Compound, Symmetry, System, Functional, Remark, Result
cubic BN, "F-43m, No. 216", "B-site Mo (Mo_{B}), q = +1, S = 2/2, without phonon–carrier scattering, n_def = 1×10²⁰ cm⁻³", r2SCAN + T-matrix and Boltzmann transport, this method missed its lab check on dopants that give free carriers; the defect's scattering is probably a little low; leaves out scattering by the defect's spin or reorientation, κ_lat at 300 K with boundary scattering (L = 20 nm) 56.1 W/(m·K); κ_lat at 300 K with boundary scattering (L = 100 nm) 136 W/(m·K); κ_lat at 300 K with boundary scattering (L = 1000 nm) 227 W/(m·K)
a single Cu adatom on two layers of pseudomorphic Ag on Mo(110), -, -, RPBE, not checked against measurements; the added element's arrangement is assumed, E_a for exchange with a surface atom 0.391 eV
elementary step AlHF2* + * → AlF2* + H* on W(110), -, -, harmonic transition-state theory on optB88-vdW//rev-vdW-DF2, the same calculation in rev-vdW-DF2 missed its lab check on barriers, "log10(k_f/s⁻¹) at 200 °C 13.0; log10(k_f/s⁻¹) at 300 °C 13.1; log10(k_f/s⁻¹) at 400 °C 13.1; lg(k_rev/s⁻¹) at 300 °C, site-normalised, unit coverages 12.6; log10 γ at 300 °C, γ = reaction probability per gas-surface collision 0.0"
"Si vacancy near the SiO2/4H-SiC interface, with SiO2 on both polar faces", -, "0.7 Å into the 4H-SiC from interface 1, the Si face, (0001), of 4H-SiC against SiO2, at a site bonded to 3 C + 1 O", HISS, one site in one model; a metastable level in HSE06; the defect moves or rebonds away from this site; includes a wider rearrangement of the stack; not converged with the cell's size; the same calculation in HSE06 missed its lab check, "trap energy E_T − E_V for the +1/-2 transition, with E_V of 4H-SiC 2.60 eV"
gas-phase dissociative ionization e⁻ + SeMe → Se + CH3⁺ + 2 e⁻, -, -, B2GP-PLYP-D3(BJ)//ωB97X-D3(BJ), not checked against measurements, 0 K thermochemical limit for the reaction 12.38 eV
gas-phase dissociation CHF2CN⁻ (much stretched) → CHF2⁻ + CN, -, parent molecule: difluoroacetonitrile, ωB97M-V//ωB97X-D3(BJ), not checked against measurements; the ion is at best metastable; a dipole-bound anion wouldn't show in this basis, ΔE_diss(0 K) 4.13 eV
the gas-phase dissociative ionization e⁻ + V(NMe2)2 → V(NMe2) + NMe2⁺ + 2 e⁻, -, -, B2GP-PLYP-D3(BJ)//ωB97X-D3(BJ), "not checked against measurements; a ground state's spin is unsure; the ion is taken intact, though it has a lower isomer", 0 K thermochemical limit for the reaction 12.09 eV
reaction Ti(C2H5)CpCl2* → TiCpCl2* + C2H5* on Al-terminated Al3Ti(110), -, -, RPBE//rev-vdW-DF2, "a bond is so stretched that an adsorbate may be little more than its pieces; the barrier may be far too high, as the path may not begin at the reactant's lowest pose", activation barrier relative to the adsorbed reactant 0.41 eV
a-SiO2 with surface OH (rearranged structure) after OH → F exchange at 0.7 sites/nm², -, surface unit cell of 1.45 nm², r2SCAN+rVV10, one patch of a glass that a learned potential made, number of back bonds broken in the simulation cell 0.0
zinc-blende Si0.5Ge0.5, -, "H in an interstitial position (H_{i}), an ordered alloy, charge -1, C3v symmetry, local vibrational mode: the 3rd highest of 3, mostly of atoms other than the defect's H, 2-fold degenerate", HSE06 at r2SCAN's lattice, -, "harmonic vibrational frequency (64-site supercell, single k-point) 431 cm-1"
one Ti atom on free-standing monolayer graphene with a single C vacancy at 4% biaxial stretching, -, -, HSE06+rVV10 on r2SCAN+rVV10 geometries, the same calculation in r2SCAN+rVV10 missed its lab check; the saddle is unconfirmed, "penetration transition-state energy vs. free atom -6.04 eV; transition-state energy for passing through the sheet, relative to an adatom on the pristine sheet -4.19 eV"
4H-SiC, "P63mc, No. 186", "B–B defect pair (B_{C}–B_{C}), 4H polytype, charge -1, spin 1/2, on the quasi-cubic site of C and the quasi-cubic site of C, about Cs symmetry, nucleus: Si with 3 C at 1.89 to 1.91 Å and 1 B at 1.92 Å, 1.92 Å from the atom with the most spin, mean of 2 alike", PBEsol on HSE06 geometries, -, Voronoi spin population of the atom 0.004 electrons
baddeleyite-type HfO2, -, "C–Li defect pair (C_{O}–Li_{i}), lowest-energy configuration for each charge state", DD-r2SCAN, not checked against measurements, (1+/0) level relative to the valence band maximum 2.90 eV; pressure derivative of the (+1/0) level position above the valence-band maximum -11 meV/GPa; pressure coefficient of the depth of the (+1/0) charge transition level below the conduction band edge 19 meV/GPa
amorphous gallium zinc oxide (Ga:Zn = 1:1 in atomic ratio) with interstitial fluorine, -, "site of a twofold-coordinated fluoride anion at charge -1, F–Ga and F–Zn distances of 1.89 and 2.07 Å respectively, Fermi energy at the conduction band edge, with respect to ½F2", HISS, a learned potential made the glass; not checked against measurements; one site in one model, formation energy in charge state -1 -4.01 eV
capture of a free electron by vapor-phase Fe(PF3)3 with dissociation to Fe(PF3)2⁻ + PF3, -, -, ωB97M-V//ωB97X-D3(BJ), not checked against measurements, 0 K thermochemical limit for the reaction 0.07 eV
cubic Ir, "Fm-3m, No. 225", "exchange of a solute Rh atom with a neighboring Ir vacancy, jump distance 2.72 Å, fractional displacement (0, 0.5, 0.5)", DFT (PBEsol), not checked against measurements, migration barrier 2.32 eV
clean C54-TiSi2(001) surface, -, "reaction MoCl5 → MoCl4* + Cl* at a full inhibitor layer of butanal (bound by butanal → C4H7O* + H*; 3.8 per nm²), less one molecule per cell,, 10 Pa gas pressure, 1.57 nm² cell", transition-state theory on r2SCAN+rVV10, "not checked against measurements; an unconfirmed saddle; other bonds change too; the inhibitors move aside, over an unknown barrier; the slab has a lower form; with estimated vibrations", base-10 logarithm of the reverse rate coefficient in s⁻¹ at 400 °C 6.2; log10 of the reactive sticking probability at 400 °C 0.0
dissociation of adsorbed SiH2SiH2 into 2 adsorbed SiH2 on Ru/Si-terminated CsCl-type RuSi(110), -, -, r2SCAN+rVV10//rev-vdW-DF2, not checked against measurements; a bond is so stretched that an adsorbate may be little more than its pieces, ΔE_r (each adsorbed species calculated separately) 0.34 eV
"Si dangling bond with three Si back-bonds in the near-interface region of Si(001) covered by SiO2, model 3", -, "0.8 Å into the Si from interface 2, total charge -1, reaction: Si-H + H in a bond of the channel → bare Si + H2", hybrid DFT (HSE06), one path at one site in one model; the bonds that change differ from those named; the reactants have a lower arrangement; the products have a lower arrangement; this method missed its lab check, E_FS − E_IS 0.39 eV
Ni(111) (clean surface), -, "ordered monolayer of the thiol C2H6S (R-SH → RS* + ½ H2, R = ethyl), 3.85 molecules/nm², 1 per cell", BEEF-vdW on rev-vdW-DF2 geometries, this kind of calculation missed its lab check; such changes were mostly too negative, work function change upon coating -1.75 eV
pristine (100) surface of TiN, -, "reaction [C4H9O3P]H* + HfCl4 → [C4H9O3P]HfCl3* + HCl at a full inhibitor layer of butylphosphonic acid (bound by BuPO3H2 → PC4H10O3* + ½ H2; 5.6 per nm²), less one molecule per cell,, 10 Pa gas pressure, 1.78 nm² cell", transition-state theory on rev-vdW-DF2//r2SCAN+rVV10, not checked against measurements; an unconfirmed saddle; with estimated vibrations, "k_B T² d ln k/dT for the reaction from the adsorbed state at 250 °C 1.84 eV; common logarithm of the forward reaction rate coefficient (per second, from the adsorbed state) at 250 °C -6.1; base-10 logarithm of the reverse rate coefficient in s⁻¹ at 250 °C 7.5; log10 of the reactive sticking probability at 250 °C -20.0"
amorphous WO3 with 4.1 OH per nm² (a model of tungsten's native oxide), -, "reaction O-H* + Ru(EtCp)2 → O-Ru(EtCp)* + EtCpH (Ru(EtCp)2 = bis(ethylcyclopentadienyl)ruthenium) at a full inhibitor layer of trimethoxy(propyl)silane (bound by Si(nPr)(OMe)3 + H* → SiC5H13O2* + CH4O; 2.0 per nm²), less one molecule per cell,, 1.46 nm² cell, gas at 10 Pa", transition-state theory on rev-vdW-DF2//r2SCAN+rVV10, "not checked against measurements; from a constrained structure, not a true saddle; one patch of a glass that a learned potential made; with estimated vibrations", "common logarithm of the net per-site reaction rate in s⁻¹ at 150 °C, competition from other reactions ignored -7.2; common logarithm of the net per-site reaction rate in s⁻¹ at 250 °C, competition from other reactions ignored -5.1; common logarithm of the net per-site reaction rate in s⁻¹ at 350 °C, competition from other reactions ignored -4.1"
"shorted FeCAP made of (001)-oriented Pca21 Hf0.5Zr0.5O2 and (111)-oriented, titanium-terminated TiN electrodes", -, "8 cation planes thick, ordered alloy, rock-salt TiN strained to fit the film, abrupt single-domain model, polarization counted from cubic fluorite, with 1/6 O removed for each outermost cation at its top interface, polarized away from the top interface, at the interface that the polarization points away from", r2SCAN+rVV10, not checked against measurements; the film became distorted at an interface, "interfacial O–Ti contact density (O in the film, Ti in the electrode) 18.9 per nm²; shortest distance from a film oxygen atom to an electrode titanium atom 2.05 Å; avg. contact length, film O to electrode Ti 2.16 Å; interfacial Hf–Ti contact density (Hf in the film, Ti in the electrode) 12.6 per nm²; shortest distance from a film hafnium atom to an electrode titanium atom 2.90 Å; avg. contact length, film Hf to electrode Ti 3.40 Å"
"dissociative electron ionisation of an isolated Mo(C2H4)(CO)3 molecule into Mo(CO)3⁺, neutral C2H4 and 2 outgoing electrons", -, -, PBE0-D3(BJ)//ωB97X-D3(BJ), not checked against measurements, 0 K thermochemical limit for the reaction 9.41 eV
otherwise clean Si(001)-2×1 with one As atom at the nearest like top-layer site not bonded to the site, -, "reaction H* + H* → H2(g) (recombinative desorption) at neighbouring atoms of two dimers in one row (Si-H and Si-H), surface cell area 2.36 nm²", transition-state theory on r2SCAN+rVV10, this method missed its lab check on barriers; a bare dimer is flat rather than buckled in some state, common logarithm of the reaction rate constant over the barrier (s⁻¹) at T = 400 °C -2.7; common logarithm of the reaction rate constant over the barrier (s⁻¹) at T = 600 °C 1.1; common logarithm of the reaction rate constant over the barrier (s⁻¹) at T = 800 °C 3.5; common logarithm of the reaction rate constant over the barrier (s⁻¹) at T = 1000 °C 5.2
gas-phase dissociation Mo(iPrCp)2H2 → Mo(iPrCp)2H + H, -, -, PBE0-D3(BJ)//ωB97X-D3(BJ), not checked against measurements, D_0 2.71 eV
an isolated pair of neutral Be and Sr atoms, -, "lowest electronic state found, positive if the Sr end is positive", scalar-relativistic r2SCAN, -, dipole moment with the atoms 0.8 Å apart 3.90 D; dipole moment with the atoms 0.9 Å apart 4.52 D; dipole moment with the atoms 1 Å apart 4.99 D; dipole moment with the atoms 1.1 Å apart 5.33 D; dipole moment with the atoms 1.2 Å apart 5.49 D; dipole moment with the atoms 1.3 Å apart 5.38 D
amorphous In-Ga-Zn oxide (In:Ga:Zn = 4:2:3), -, "In atom (bonded to 5 O; 3.01 Å from the defect) at interstitial H (charge +1; as a hydroxyl; nearest metals Zn at 2.5 Å, Zn at 2.5 Å, In at 2.5 Å, Ga at 2.8 Å and Ga at 2.8 Å)", DFT (r2SCAN), "not checked against measurements; a learned potential made the glass; without the cell's charged background, about 0.2 eV higher per unit of positive charge; with the core hole its sign may differ", "initial-state In 1s core-level shift (CLS) from the mean In binding energy in the defect-free film 0.73 eV; ΔE_B(In 1s, initial state) with respect to the same site in the defect-free cell 0.16 eV"
"dimerized Si(100) (2×1) with a monolayer of F, one on each dimer atom", -, "Cl atom (in CH3AlCl; bonded to Al) of reacted AlMe2Cl (split into CH3AlClF (with F from the slab, on F) and CH3 (on Si)), coverage 0.85 × 10¹⁴ cm⁻²", r2SCAN ΔSCF on r2SCAN+rVV10 geometries, not checked against measurements; other products may be lower, core-level Cl 2p3/2 binding-energy shift (relative to Cl bonded to Al in gaseous AlMe2Cl) -0.41 eV; initial-state part of the Cl 2p3/2 shift (relative to Cl bonded to Al in gaseous AlMe2Cl) 1.32 eV; final-state (screening) part of the Cl 2p3/2 shift (relative to Cl bonded to Al in gaseous AlMe2Cl) -1.73 eV
acetylacetone (Hacac) adsorbed on the Co(0001) surface, -, Hacac: acetylacetone (enol), RPBE//rev-vdW-DF2, the same calculation in rev-vdW-DF2 missed its lab check, "adsorbate binding energy (negative = attractive) 0.82 eV; ΔE_f (vs. CH4(g), H2O(g), H2(g)) 6.93 eV"
formation of SiF3(OOH) and SiH3(OH) from SiF3(OSiH3) and H2O2 in aqueous solution, -, "pure water as a continuum only, non-dissociated solutes at 1 mol/L", LC-ωPBE-D3(BJ)/SMD//B3LYP-D4, checked against only a few measurements, ΔG_rxn at 25 °C 48.2 kJ mol⁻¹
gas-phase reaction Zr(NMe2)(OH)3 → Zr(NMe2)(OH)2 + OH, -, -, a collision-limit estimate on r2SCAN-D4//PBE0-D3(BJ), not checked against measurements, log10 of an upper bound on the high-pressure rate constant in s⁻¹ at 200 °C -38.5; log10 of an upper bound on the high-pressure rate constant in s⁻¹ at 300 °C -28.9; log10 of an upper bound on the high-pressure rate constant in s⁻¹ at 400 °C -22.1